DFT results

Calculations on CaGa8Y3 in R3m with DFT (PBEsol) yield a density of states within about 0.4 eV of the Fermi level of 0.473 states/eV per atom.
With DFT (PBEsol), we obtain for NiSi7TaW3 in Pmm2 a density of states within about 0.4 eV of the Fermi level of 0.514 states/eV per atom.
With OFR2, we obtain for Ag2LiPt9 in P-3m1 (+1.6% (0001) biaxial strain) a density of states within about 0.4 eV of the Fermi level of 0.815 states/eV per atom.
Calculations on AlGa2Te4 in Aem2 with DFT (r2SCAN) yield a density of states within about 0.4 eV of the Fermi level of 0.234 states/eV per atom.
With LAK, we obtain for Ca3O7Sc2 in I4/mmm (remark: doubtful: the average over energy may be far from the value at the Fermi level itself, and can even change the other way) a density of states within about 0.4 eV of the Fermi level of 0.846 states/eV per atom.
Calculations on Br2CrFGa in P4/mmm (↑↓↑↓ spin stacking of (001) planes) with DFT (PBEsol) yield a density of states within about 0.4 eV of the Fermi level of 0.152 states/eV per atom, a largest spin moment on one atom of 3.572 μB and an energy relative to the ferromagnetic start of -37.17 meV per Cr atom.
With DFT (r2SCAN), we obtain for Sn8Ge3Pb5 in Pm a density of states within about 0.4 eV of the Fermi level of 0.159 states/eV per atom.
Calculations on Ag2AuNi3Pd3Sn6 in R3 with DFT-LDA yield a density of states within about 0.4 eV of the Fermi level of 0.366 states/eV per atom.
Calculations on Ag8In3Sn in R3m (uniaxially strained by +2% along [0001]) with TASK yield a density of states within about 0.4 eV of the Fermi level of 0.318 states/eV per atom.
With AM05, we obtain for CrNbTaTiW4 in R-3m (ordered, space group R-3m, 100% unlike pairs) a density of states within about 0.4 eV of the Fermi level of 0.879 states/eV per atom.
With DFT (PBEsol), we obtain for ScAgIn2 in Pm-3m a density of states within about 0.4 eV of the Fermi level of 0.543 states/eV per atom and an energy relative to the Fm-3m order of -3.147 meV/atom.
Calculations on Hf3O2Ti in C2/m (lattice fixed to that of Hf3ZrO2) with DFT (r2SCAN) yield a density of states within about 0.4 eV of the Fermi level of 0.399 states/eV per atom.
Calculations on NiO6Sr2Ta in Fm-3m (without spin polarization) with optB88-vdW yield a density of states within about 0.4 eV of the Fermi level of 0.301 states/eV per atom and an energy relative to the ferromagnetic start of 134.0 meV per Ni atom.
Calculations on CrMn6V5 in Immm with DFT (PBEsol) yield a density of states within about 0.4 eV of the Fermi level of 0.706 states/eV per atom.
With hybrid DFT (HSE06), we obtain for Ge4Hf3Pd4Zr in Cm (uniaxially strained by -1% along [100]) a density of states within about 0.4 eV of the Fermi level of 0.200 states/eV per atom.
Calculations on Nb3NiO8 in Cm with rev-vdW-DF2+U yield a density of states within about 0.4 eV of the Fermi level of 0.214 states/eV per atom, a spin polarisation near the Fermi level of -2.27 % and a largest spin moment on one atom of 1.766 μB.
With DFT (PBEsol), we obtain for Ag3AlLa2 in Fmmm ([001], [010] shear strain component = +6.75%) a density of states within about 0.4 eV of the Fermi level of 0.730 states/eV per atom, an energy relative to the unstrained cell of 10.96 meV/atom and a shear stress of 2.258 GPa.
Calculations on Ta2Re2S5Te3 in P3m1 with HSE06+D3(BJ) yield a density of states within about 0.4 eV of the Fermi level of 0.550 states/eV per atom.
With MVS, we obtain for Bi4SiS4 in Cc a density of states within about 0.4 eV of the Fermi level of 0.304 states/eV per atom.
Calculations on Co2FeNiPd in P1 with MS1 (remark: doubtful: the cells may be in different spin or electronic states, so their differences needn't come from the stated change) yield a density of states within about 0.4 eV of the Fermi level of 0.760 states/eV per atom, a spin polarisation near the Fermi level of -61.25 % and a largest spin moment on one atom of 2.862 μB.
Calculations on Sc6AlGaO in I-4m2 with DFT (r2SCAN) yield a density of states within about 0.4 eV of the Fermi level of 0.972 states/eV per atom.
With HSE12, we obtain for AlGaHf2Hg2Ti2 in Pmm2 a density of states within about 0.4 eV of the Fermi level of 0.586 states/eV per atom.
With DFT (PBEsol), we obtain for Cr2O8Sr3 in R-3m (uniaxially strained by +1.5% along [0001]) a density of states within about 0.4 eV of the Fermi level of 0.381 states/eV per atom, a spin polarisation near the Fermi level of 97.77 %, an energy relative to the unstrained cell of 1.390 meV/atom and a uniaxial stress, positive in tension of 2.247 GPa.
With WC, we obtain for Al2Ir2NiRh in P4mm (5 GPa) a density of states within about 0.4 eV of the Fermi level of 0.895 states/eV per atom.